Relaxed structures from a DFT study of atomic H adsorbed on Al/Rh-terminated RhAl(110) precovered with 3.0 PF3 per nm²

They can include metastable forms and reference structures, such as a clean host or a free molecule. Learned potentials proposed many of the starting structures, and made any amorphous part.

A slab (Al32F9HP3Rh32), relaxed in rev-vdW-DF2 with the first 32 atoms held:
77
Lattice="10.3569 0 0 -3.4523 9.7646 0 0 0 22.5" pbc="T T F"
Rh 0.863 1.221 6
Al 3.452 1.221 6
Rh 6.042 1.221 6
Al 8.631 1.221 6
Al 0 3.662 6
Rh 2.589 3.662 6
Al 5.178 3.662 6
Rh 7.768 3.662 6
Rh -0.863 6.103 6
Al 1.726 6.103 6
Rh 4.315 6.103 6
Al 6.905 6.103 6
Al -1.726 8.544 6
Rh 0.863 8.544 6
Al 3.452 8.544 6
Rh 6.042 8.544 6
Al 0 0 8.114
Rh 2.589 0 8.114
Al 5.178 0 8.114
Rh 7.768 0 8.114
Rh -0.863 2.441 8.114
Al 1.726 2.441 8.114
Rh 4.315 2.441 8.114
Al 6.905 2.441 8.114
Al -1.726 4.882 8.114
Rh 0.863 4.882 8.114
Al 3.452 4.882 8.114
Rh 6.042 4.882 8.114
Rh -2.589 7.324 8.114
Al 0 7.324 8.114
Rh 2.589 7.324 8.114
Al 5.179 7.324 8.114
Rh 0.868 1.218 10.244
Rh 6.04 1.224 10.177
Al 8.632 1.205 10.243
Rh 7.806 3.637 10.215
Al 0.008 3.672 10.241
Rh 2.595 3.662 10.178
Al 5.185 3.667 10.222
Rh -0.87 6.103 10.178
Al 1.709 6.098 10.241
Rh 4.276 6.13 10.216
Al 6.898 6.095 10.244
Al -1.735 8.531 10.244
Rh 0.86 8.546 10.246
Rh 6.045 8.538 10.177
Al 3.46 8.554 10.241
Al 3.462 1.233 10.252
Rh 0.853 4.883 12.248
Rh 4.325 9.752 12.248
Rh 4.362 2.475 12.28
Rh 6.025 4.828 12.268
Rh 7.761 7.312 12.257
Al 5.213 0.038 12.362
Al 6.913 2.418 12.371
Al 1.756 2.484 12.358
Al 3.424 4.881 12.359
Al 8.598 4.898 12.42
Al -0.035 7.296 12.367
Al 5.211 7.293 12.409
Al 6.896 9.72 12.367
Rh 2.599 0.012 12.452
Rh -0.847 2.426 12.454
Rh 2.582 7.324 12.455
H 4.847 3.941 13.371
P 2.695 0.154 14.622
P 9.37 2.411 14.627
P 2.609 7.201 14.626
F 7.988 2.744 15.33
F 3.392 6.018 15.334
F 4.098 0.089 15.359
F 9.668 1.078 15.426
F 2.176 1.462 15.354
F 1.253 7.029 15.424
F -0.093 3.381 15.492
F 3.216 8.375 15.488
F -1.509 8.869 15.529

A slab (Al32F9HP3Rh32), relaxed in rev-vdW-DF2 with the first 32 atoms held:
77
Lattice="10.3569 0 0 -3.4523 9.7646 0 0 0 22.5" pbc="T T F"
Rh 0.863 1.221 6
Al 3.452 1.221 6
Rh 6.042 1.221 6
Al 8.631 1.221 6
Al 0 3.662 6
Rh 2.589 3.662 6
Al 5.178 3.662 6
Rh 7.768 3.662 6
Rh -0.863 6.103 6
Al 1.726 6.103 6
Rh 4.315 6.103 6
Al 6.905 6.103 6
Al -1.726 8.544 6
Rh 0.863 8.544 6
Al 3.452 8.544 6
Rh 6.042 8.544 6
Al 0 0 8.114
Rh 2.589 0 8.114
Al 5.178 0 8.114
Rh 7.768 0 8.114
Rh -0.863 2.441 8.114
Al 1.726 2.441 8.114
Rh 4.315 2.441 8.114
Al 6.905 2.441 8.114
Al -1.726 4.882 8.114
Rh 0.863 4.882 8.114
Al 3.452 4.882 8.114
Rh 6.042 4.882 8.114
Rh -2.589 7.324 8.114
Al 0 7.324 8.114
Rh 2.589 7.324 8.114
Al 5.179 7.324 8.114
Rh 0.826 1.244 10.212
Al 3.441 1.208 10.246
Rh 6 1.248 10.209
Al 8.618 1.198 10.242
Rh 2.61 3.649 10.218
Rh 7.809 3.629 10.206
Al 0.009 3.671 10.25
Al 5.186 3.673 10.245
Rh -0.896 6.128 10.21
Al 1.736 6.117 10.227
Rh 4.318 6.103 10.178
Al 6.896 6.087 10.24
Rh 0.866 8.543 10.182
Al 3.456 8.546 10.243
Rh 6.083 8.512 10.21
Al -1.715 8.556 10.244
Rh 6.053 4.872 12.241
Rh 2.608 7.321 12.249
Rh -0.86 9.757 12.247
Rh 4.316 9.758 12.235
Al -1.706 4.882 12.34
Rh 0.929 4.919 12.269
Al 6.911 2.423 12.363
Al 1.738 2.456 12.367
Al 3.473 4.915 12.402
Al 0.033 7.319 12.4
Al 5.148 7.326 12.422
Al 1.75 9.726 12.421
Al 6.897 9.757 12.362
Rh -0.857 2.439 12.466
Rh 4.318 2.436 12.461
Rh -2.575 7.309 12.451
H 0.594 5.825 13.636
P -0.829 2.491 14.65
P 4.346 2.473 14.638
P -2.585 7.349 14.625
F 0.551 2.373 15.418
F 5.733 2.503 15.403
F 3.663 3.666 15.422
F 8.989 3.775 15.404
F 6.873 6.336 15.437
F -1.243 7.113 15.429
F -3.035 8.666 15.385
F 3.693 1.293 15.46
F 8.738 1.417 15.492

A slab (Al32F9HP3Rh32), relaxed in rev-vdW-DF2 with the first 32 atoms held:
77
Lattice="10.3569 0 0 -3.4523 9.7646 0 0 0 22.5" pbc="T T F"
Rh 0.863 1.221 6
Al 3.452 1.221 6
Rh 6.042 1.221 6
Al 8.631 1.221 6
Al 0 3.662 6
Rh 2.589 3.662 6
Al 5.178 3.662 6
Rh 7.768 3.662 6
Rh -0.863 6.103 6
Al 1.726 6.103 6
Rh 4.315 6.103 6
Al 6.905 6.103 6
Al -1.726 8.544 6
Rh 0.863 8.544 6
Al 3.452 8.544 6
Rh 6.042 8.544 6
Al 0 0 8.114
Rh 2.589 0 8.114
Al 5.178 0 8.114
Rh 7.768 0 8.114
Rh -0.863 2.441 8.114
Al 1.726 2.441 8.114
Rh 4.315 2.441 8.114
Al 6.905 2.441 8.114
Al -1.726 4.882 8.114
Rh 0.863 4.882 8.114
Al 3.452 4.882 8.114
Rh 6.042 4.882 8.114
Rh -2.589 7.324 8.114
Al 0 7.324 8.114
Rh 2.589 7.324 8.114
Al 5.179 7.324 8.114
Rh 0.9 1.19 10.212
Al 3.457 1.238 10.243
Rh 6.049 1.22 10.18
Al 8.628 1.217 10.248
Al -0.016 3.639 10.244
Al 5.167 3.649 10.242
Rh 2.545 3.693 10.207
Rh 7.725 3.687 10.214
Rh -0.82 6.072 10.207
Rh 4.353 6.082 10.214
Al 6.92 6.113 10.242
Al -1.736 8.529 10.241
Al 3.453 8.549 10.227
Rh 6.037 8.549 10.18
Rh 0.83 8.572 10.212
Al 1.738 6.121 10.252
Rh 9.48 2.424 12.238
Rh 4.304 2.452 12.239
Rh -2.579 7.321 12.238
Rh 2.603 7.375 12.263
Rh 4.265 9.724 12.297
Al 5.175 0.035 12.381
Al 1.712 2.441 12.361
Al 6.914 2.394 12.428
Al 3.452 4.903 12.355
Al 8.631 4.871 12.361
Al 0.014 7.336 12.361
Al 5.216 7.334 12.37
Al 6.85 9.759 12.42
Rh 2.579 0.002 12.463
Rh 0.862 4.883 12.47
Rh 6.034 4.883 12.464
H 3.801 8.3 13.38
P 2.604 0.031 14.641
P 6.062 4.906 14.64
P 0.897 4.931 14.651
F 2.194 1.353 15.412
F 2.281 4.835 15.416
F 7.447 4.959 15.407
F 5.359 6.089 15.422
F 0.334 6.199 15.416
F 0.503 9.525 15.419
F 5.426 3.717 15.463
F 0.131 3.836 15.489
F -1.756 8.799 15.463

A slab (Al32F9HP3Rh32), relaxed in rev-vdW-DF2 with the first 32 atoms held:
77
Lattice="10.3569 0 0 -3.4523 9.7646 0 0 0 22.5" pbc="T T F"
Rh 0.863 1.221 6
Al 3.452 1.221 6
Rh 6.042 1.221 6
Al 8.631 1.221 6
Al 0 3.662 6
Rh 2.589 3.662 6
Al 5.178 3.662 6
Rh 7.768 3.662 6
Rh -0.863 6.103 6
Al 1.726 6.103 6
Rh 4.315 6.103 6
Al 6.905 6.103 6
Al -1.726 8.544 6
Rh 0.863 8.544 6
Al 3.452 8.544 6
Rh 6.042 8.544 6
Al 0 0 8.114
Rh 2.589 0 8.114
Al 5.178 0 8.114
Rh 7.768 0 8.114
Rh -0.863 2.441 8.114
Al 1.726 2.441 8.114
Rh 4.315 2.441 8.114
Al 6.905 2.441 8.114
Al -1.726 4.882 8.114
Rh 0.863 4.882 8.114
Al 3.452 4.882 8.114
Rh 6.042 4.882 8.114
Rh -2.589 7.324 8.114
Al 0 7.324 8.114
Rh 2.589 7.324 8.114
Al 5.179 7.324 8.114
Rh 0.906 1.188 10.208
Al 3.466 1.239 10.249
Rh 6.078 1.198 10.213
Al 8.646 1.234 10.243
Al -0.006 3.648 10.243
Rh 2.556 3.69 10.215
Al 5.183 3.665 10.226
Rh 7.765 3.668 10.18
Rh -0.825 6.071 10.214
Al 1.733 6.123 10.241
Rh 4.321 6.1 10.18
Al 6.903 6.1 10.248
Al -1.741 8.523 10.246
Al 3.442 8.532 10.242
Rh 0.818 8.573 10.208
Rh 6 8.568 10.211
Rh -0.843 2.443 12.239
Rh 2.589 7.339 12.238
Rh 7.76 7.31 12.24
Rh 4.363 2.475 12.259
Rh 6.021 4.822 12.295
Al 5.173 0.018 12.361
Al 1.751 2.437 12.355
Al 6.941 2.447 12.385
Al 3.447 4.922 12.374
Al 8.58 4.878 12.423
Al -0.006 7.309 12.363
Al 5.195 7.267 12.414
Al 6.899 9.752 12.363
Rh 0.871 4.876 12.464
Rh -0.862 9.763 12.471
Rh 4.321 9.76 12.463
H 4.832 3.918 13.38
P 0.829 4.814 14.639
P 4.27 9.709 14.64
P -0.91 9.694 14.651
F 1.155 0.013 15.412
F 1.254 3.486 15.394
F -0.52 5.065 15.426
F -0.343 8.424 15.412
F 4.937 8.509 15.426
F 2.877 9.691 15.396
F 3.3 1.022 15.498
F 8.379 1.116 15.47
F 1.733 5.808 15.47

A slab (Al32F9HP3Rh32), relaxed in rev-vdW-DF2 with the first 32 atoms held:
77
Lattice="10.3569 0 0 -3.4523 9.7646 0 0 0 22.5" pbc="T T F"
Rh 0.863 1.221 6
Al 3.452 1.221 6
Rh 6.042 1.221 6
Al 8.631 1.221 6
Al 0 3.662 6
Rh 2.589 3.662 6
Al 5.178 3.662 6
Rh 7.768 3.662 6
Rh -0.863 6.103 6
Al 1.726 6.103 6
Rh 4.315 6.103 6
Al 6.905 6.103 6
Al -1.726 8.544 6
Rh 0.863 8.544 6
Al 3.452 8.544 6
Rh 6.042 8.544 6
Al 0 0 8.114
Rh 2.589 0 8.114
Al 5.178 0 8.114
Rh 7.768 0 8.114
Rh -0.863 2.441 8.114
Al 1.726 2.441 8.114
Rh 4.315 2.441 8.114
Al 6.905 2.441 8.114
Al -1.726 4.882 8.114
Rh 0.863 4.882 8.114
Al 3.452 4.882 8.114
Rh 6.042 4.882 8.114
Rh -2.589 7.324 8.114
Al 0 7.324 8.114
Rh 2.589 7.324 8.114
Al 5.179 7.324 8.114
Al 3.455 1.224 10.248
Rh 6.034 1.221 10.18
Al 8.626 1.203 10.243
Rh 0.827 1.251 10.212
Rh 7.801 3.634 10.212
Al 0.009 3.677 10.241
Rh 2.594 3.657 10.18
Al 5.178 3.657 10.227
Rh -0.907 6.134 10.207
Al 1.71 6.093 10.241
Rh 4.277 6.124 10.214
Rh 0.905 8.519 10.214
Rh 6.086 8.512 10.207
Al -1.71 8.566 10.244
Al 3.464 8.557 10.242
Al 6.892 6.084 10.251
Rh 2.603 0.017 12.237
Rh 0.853 4.885 12.238
Rh 4.326 9.754 12.238
Rh 4.365 2.482 12.297
Rh 6.028 4.831 12.263
Al 0.015 -0.001 12.36
Al 5.169 0.047 12.427
Al 1.781 2.447 12.42
Al 6.908 2.406 12.38
Al 3.415 4.872 12.37
Al 8.617 4.87 12.361
Al 0 7.335 12.361
Al 5.179 7.303 12.355
Rh -0.852 2.438 12.462
Rh -2.588 7.322 12.469
Rh 2.597 7.323 12.463
H 4.83 3.906 13.38
P 9.476 2.404 14.64
P 2.571 7.301 14.639
P 7.733 7.275 14.65
F 9.876 1.077 15.407
F 8.127 2.684 15.418
F -2.066 6.007 15.417
F 3.278 6.122 15.422
F 1.186 7.245 15.407
F 6.348 7.376 15.414
F 0.035 3.391 15.465
F -1.855 8.369 15.487
F 3.203 8.493 15.46

A slab (Al32F9P3Rh32), relaxed in rev-vdW-DF2 with the first 32 atoms held:
76
Lattice="10.3569 0 0 -3.4523 9.7646 0 0 0 22.5" pbc="T T F"
Rh 0.863 1.221 6
Al 3.452 1.221 6
Rh 6.042 1.221 6
Al 8.631 1.221 6
Al 0 3.662 6
Rh 2.589 3.662 6
Al 5.178 3.662 6
Rh 7.768 3.662 6
Rh -0.863 6.103 6
Al 1.726 6.103 6
Rh 4.315 6.103 6
Al 6.905 6.103 6
Al -1.726 8.544 6
Rh 0.863 8.544 6
Al 3.452 8.544 6
Rh 6.042 8.544 6
Al 0 0 8.114
Rh 2.589 0 8.114
Al 5.178 0 8.114
Rh 7.768 0 8.114
Rh -0.863 2.441 8.114
Al 1.726 2.441 8.114
Rh 4.315 2.441 8.114
Al 6.905 2.441 8.114
Al -1.726 4.882 8.114
Rh 0.863 4.882 8.114
Al 3.452 4.882 8.114
Rh 6.042 4.882 8.114
Rh -2.589 7.324 8.114
Al 0 7.324 8.114
Rh 2.589 7.324 8.114
Al 5.179 7.324 8.114
Rh 0.903 1.189 10.21
Al 3.461 1.235 10.247
Rh 6.041 1.222 10.177
Al 8.63 1.219 10.235
Al -0.013 3.643 10.243
Al 5.167 3.647 10.246
Rh 2.549 3.692 10.21
Rh 7.725 3.688 10.21
Rh -0.821 6.075 10.21
Al 1.739 6.121 10.245
Rh 4.359 6.077 10.21
Al 6.915 6.116 10.247
Al -1.736 8.528 10.246
Al 3.453 8.545 10.236
Rh 6.043 8.544 10.177
Rh 0.824 8.576 10.21
Rh 7.768 0 12.247
Rh 4.308 2.441 12.244
Rh 9.485 2.428 12.227
Rh -2.587 7.316 12.244
Rh 2.595 7.332 12.23
Al 5.228 0.005 12.421
Al 1.71 2.439 12.36
Al 6.914 2.396 12.424
Al 3.46 4.899 12.361
Al 8.634 4.866 12.36
Al 0.013 7.336 12.361
Al 5.167 7.372 12.421
Al 6.859 9.758 12.424
Rh 0.863 4.882 12.469
Rh 6.042 4.879 12.463
Rh -0.866 9.763 12.463
P 2.605 0.039 14.641
P 0.902 4.937 14.649
P 6.075 4.91 14.64
F 2.177 1.36 15.405
F 2.287 4.835 15.413
F 7.463 4.95 15.404
F 5.382 6.093 15.431
F 0.347 6.21 15.413
F 0.5 9.548 15.43
F 5.435 3.721 15.459
F 0.131 3.849 15.489
F -1.752 8.801 15.459
